First-principles data

transition-state theory on r²SCAN+rVV10 (no better than guessing on published processes) predicts that the initial uptake of tricarbonyl(trimethylenemethane)ruthenium after the inhibitor acetylacetone (enol) (100 Pa; a layer with a one-molecule gap in each cell wherever it stays) on clean Pt(111) compared with amorphous SiO2 with an OH density of 4.1 nm⁻² (precursor partial pressure 10 Pa) (remark: this method missed its lab check on sticking probabilities; first steps on ideal surfaces, not a film's selectivity; one patch of a glass that a learned potential made; the reference surface relaxed to a lower form; the slab has a lower form; this approach missed its lab check on selectivity; uptake on Pt(111) may be too high) has a log10 of the uptake rate on Pt(111) over that on SiO2 (150 °C) of 7.6.